Q: What does MACE-MPA-0 (machine-learned potential) give for W3Ti2SiC6 [P-62m]?
A: The cell volume per atom is 11.7 Å3/atom.